Simulation summary

Formula, Space group, Theory, Shear modulus (Hill average) [GPa], Young's modulus (Hill average) [GPa], Elastic constant C11 [GPa], Elastic constant C12 [GPa], Elastic constant C13 [GPa], Elastic constant C33 [GPa]
Fe₂InSe₂, "I4/mmm, tetragonal", PET-OMat-S (machine-learned potential), 17.49, 41.60, 32.72, 7.64, 20.78, 56.02
Ba5Sn, P4/mmm, PET-OMat-S (machine-learned potential), 6.79, 16.71, 22.18, 2.51, 7.64, 13.59